Calculated properties

r²SCAN+rVV10 gives Ba2GaBiSb (Pmmn) a V/N of 38 Å3/atom.

DFT-r2SCAN predicts that ZnTaNbO6 (P-31c) has a calculated band gap of 3.4 eV.

DFT-r2SCAN predicts that Nb4GeB2As (P-6m2) has an elastic constant C11 of 291 GPa, an elastic constant C12 of 126 GPa, an elastic constant C13 of 143 GPa, an elastic constant C33 of 323 GPa and an elastic constant C44 of 175 GPa.

DFT-r2SCAN gives BaRuRhP2 (I-4m2) a calculated band gap of 0.0 eV.

DFT-r2SCAN gives ScZrAsP (P4/mmm) a density of states at the Fermi level of 0.34 per eV per atom.

r²SCAN+rVV10 gives Fr3TcO3 (P21/m) an E_above_hull of 0.0 meV per atom, a calculated density of 6.98 g/cc and a formation energy per atom including spin-orbit coupling of -1.491 eV/atom.

r²SCAN+rVV10 predicts that PbGeI4 (C2/m) has a CBM effective mass of 0.39 m₀.

r²SCAN+U gives CaSc2MoO6 (P1) a bulk modulus K of 166 GPa.

r²SCAN shifted to the HSE06 gap gives Lu3BiSn4O14 (R-3m) a n(0) of 2.03, a high-frequency dielectric constant of 4.13, an index of refraction at 589 nm of 2.07, a birefringence in the long-wavelength limit of 0.001, a birefringence at 589 nm of 0.002 and an Abbe number V_d of 36.

DFT-r2SCAN predicts that Ta5RhPt4 (P4/mmm) has a ρ × λ (worst axis) of 13.2 ×10⁻¹⁶ Ω m².

r²SCAN+rVV10 predicts that CuC4NH3I (P-1) has a CBM effective mass of 3.90 m₀.

DFT-r2SCAN gives In14SnBi (P4/mmm) an ε_2^inter(0.5 eV) of 217, an ε_2^inter(0.75 eV) of 91, an ε_2^inter(1 eV) of 51, an ε_2^inter(1.25 eV) of 37, an ε_2^inter(1.5 eV) of 32 and an ε_2^inter(2 eV) of 18.

DFT-r2SCAN gives Mn3RhPd12 (P4/mmm) a V/N of 15 Å3/atom.

DFT-r2SCAN predicts that Zr6CN2 (P-31m) has a Zr 4d partial density of states at the Fermi level per eV per Zr atom of 0.64, a C 2p partial density of states at the Fermi level per eV per C atom of 0.10 and a N 2p partial density of states at the Fermi level per eV per N atom of 0.066.

DFT-r2SCAN predicts that NiCrN2 (I-42d) has a spin polarisation at the Fermi level of -100 %.

r²SCAN+rVV10 predicts that AcGaSe2 (P2_1/m) has an electron effective mass at 14° from the normal to the bc plane of 0.40 m₀, an electron effective mass along a direction 14° from [001] of 0.43 m₀ and an electron mass parallel to the b-axis of 0.72 m₀.